Compound & Space group & System & Functional & Calculated largest spacing between adjacent energy levels near the Fermi level [eV] & Calculated energy separation between the highest filled and lowest empty states [eV] \\
\hline
Ge2STe & Cc & neutral O interstitial, 32-atom cell & HSE & 0.290 & 0.000 \\
Ga$_{2}$Al$_{5}$PAs$_{6}$ & Cm & neutral gallium-on-aluminum antisite (site 5 of 5), 28-atom cell & r²SCAN & 1.729 & 1.729 \\